Calculated properties

When the reaction S-H* + Ti(NMe2)4 → S-Ti(NMe2)3* + HNMe2 (first ligand exchange) on germanium (100)-(2×1) surface passivated with one SH and one H per dimer, SH groups in a line on one side of the dimer row (1.28 nm² supercell) is calculated with rev-vdW-DF2//r²SCAN+rVV10 (remark: r2SCAN+rVV10 missed its lab check on barriers; no saddle was found; the barrier from the intact adsorbed state is unknown), the energetic span δE, max(E_j − E_i) with state j after state i, desorption included is 0.50 eV.
We ran HSE06-D3(BJ)//r²SCAN+rVV10 with a ωB97M-V cluster correction on the reaction O-InMe2* + H2O2 → O-InMe(OMe)* + H2O (oxidant's insertion; following O-H* + InMe3 → O-InMe2* + CH4; the grafted In is bonded to one O and one OH of the surface) on (101) face of α-cristobalite (SiO2) bearing 4.9 single silanols (≡Si–OH) per square nanometre (cell area 1.63 nm²) (remark: not checked against measurements; a higher saddle may lie on the way; other bonds change too; the path ends above the lowest product, and the step's own rise may be far lower) and found that its overall barrier height including desorption, max(E_j − E_i) over all states i and later states j is 1.58 eV.
When the reaction O-H* + HfCl4 → O-HfCl3* + HCl (first ligand exchange) on chlorinated α-Al2O3(0001) bearing 5.1 nm⁻² terminal Cl and 5.1 nm⁻² bridging OH (cell area 1.37 nm²) is calculated with HSE06-D3(BJ)//r²SCAN+rVV10 (remark: r2SCAN+rVV10 missed its lab check on barriers; includes a rearrangement after desorption), the overall barrier height including desorption, max(E_j − E_i) over all states i and later states j is 1.91 eV.
We ran BEEF-vdW on rescaled rev-vdW-DF2 geometries on outward diffusion of S at the Si/Ti-terminated Ti5Si3(0001) surface (2.1 S atoms/nm², from its most stable site 2.15 to 4.3 Å deep to that up to 2.15 Å deep) (remark: not checked against measurements) and found that its overall ΔE‡ (no ZPE correction) is 3.69 eV.
When inward migration of oxygen at the Co/Si-terminated (110) surface of CoSi2 (4.9 O/nm² (4/cell), weakest-bound adatom, surface → subsurface (≤ 2.15 Å deep), most stable site of each, rest on the surface) is calculated with r²SCAN+rVV10 on rescaled rev-vdW-DF2 geometries (remark: not checked against measurements), the overall ΔE‡ (no ZPE correction) is 3.01 eV.
We ran HSE06-D3(BJ)//r²SCAN+rVV10 on the reaction O-H* + TiCl4 → O-TiCl3* + HCl (first ligand exchange) on hydroxylated hexagonal La2O3(0001) (10.0 OH nm⁻²) (1.20 nm² supercell) (remark: r2SCAN+rVV10 missed its lab check on barriers; other bonds change too; the path ends above the lowest product, and the step's own rise may be far lower; the products lie above the transition state; the saddle covers only part of the step) and found that its energetic span δE, max(E_j − E_i) with state j after state i, desorption included is 2.11 eV.
When the reaction O-H* + BCl3 → O-BCl2* + HCl (first ligand exchange) on hydroxylated wz-ZnO ((10-10)) with surface densities of 3.0 terminal OH, 3.0 bridging OH and 3.0 H2O per nm² (1.34 nm² supercell) is calculated with ωB97M-V//r²SCAN+rVV10 (remark: r2SCAN+rVV10 missed its lab check on barriers; other bonds change too; the path ends above the lowest product, and the step's own rise may be far lower; the products lie above the transition state; the saddle covers only part of the step), the energetic span δE, max(E_j − E_i) with state j after state i, desorption included is 1.13 eV.
When the etch step (*N)2Si(OH)2 + H2O(g) + H2O(g) → (*N)Si(OH)3 + *NH + H2O(g) (H2O breaking the Si-N back bond, with a second H2O as the proton's relay; once the site has reacted with 1 H2O; the site also has a dative bond to *NH2) on β-Si3N4(0001) with OH and NH coverages of 6.0 and 6.0 nm⁻² (cell area 1.50 nm²) is calculated with r²SCAN+rVV10 (remark: this method missed its lab check on barriers; a better way to the gas may need less; a higher saddle may lie on the way; includes the relief of any strain from the step before; the saddle covers only part of the step; the surface is metastable, as it has a lower form), the maximum energy increase from any state to any later state along the reaction path, counting desorption is 1.38 eV.
We ran RPBE//r²SCAN+rVV10 on the etch step *In + *OH + HF(g) → *In-F + H2O(g) (HF turning OH into H2O, with its F going to In; once the site has reacted with 1 HF) on bare amorphous InGaZnO4 surface (1.16 nm² supercell) (remark: not checked against measurements; a higher saddle may lie on the way; one patch of a glass that a learned potential made) and found that its highest overall barrier between any state and a later state, with the desorption step counted is 0.27 eV.
When the etch step *ReCl2 + *Cl → ReCl3(g) (the Re is an adatom, and takes Cl from the terrace) on Re(0001) with 3.8 Cl/nm² on the terrace (1.05 nm² supercell) is calculated with RPBE//r²SCAN+rVV10 (remark: not checked against measurements; a lower path may exist; the open-shell product is less sure; the products lie above the transition state; the saddle covers only part of the step; the saddle may be that of another motion), the highest overall barrier between any state and a later state, with the desorption step counted is 4.14 eV.
When inward migration of atomic nitrogen at the (100) surface of rhodium (5.2 N/nm² adlayer (3/cell), weakest-bound atom, subsurface ≤ 2.15 Å deep → 2.15–4.3 Å deep, most stable site of each range, rest on the surface) is calculated with BEEF-vdW on rescaled rev-vdW-DF2 geometries (remark: not checked against measurements), the overall ΔE‡ (no ZPE correction) is 1.82 eV.
We ran r²SCAN+rVV10 on the etch step *RuF3 + *F → RuF4(g) (the Ru is an adatom, and takes F from the terrace) on RuAl(110) with 4.0 F per nm² on its terrace (1.00 nm² cell) (remark: not checked against measurements; r2SCAN+rVV10's magnetism here may be an artefact; the open-shell product is less sure) and found that its highest overall barrier between any state and a later state, with the desorption step counted is 5.73 eV.